DFT results

At the LAK on r²SCAN geometries level, an O atom (neighbours Ga at 1.82 Å (which has 3 O), Zn at 1.95 Å (5 O), Zn at 1.96 Å (4 O); 3.78 Å from the defect) at interstitial H (charge 0; as a hydroxyl; nearest metals Ga at 2.4 Å, Zn at 2.5 Å, Ga at 2.6 Å, Zn at 2.7 Å and Zn at 2.8 Å) in a-GaZnO (Ga:Zn = 1:2) (remark: not checked against measurements; a learned potential made the glass; this form is never the stable one in HSE06) shows an isotropic ¹⁷O hyperfine constant a_iso of -73.0 MHz, a ¹⁷O hyperfine tensor eigenvalue closest to zero of -60.0 MHz, a ¹⁷O hyperfine principal value (intermediate in magnitude) of -60.0 MHz and a largest-magnitude ¹⁷O A-tensor principal component of -100 MHz.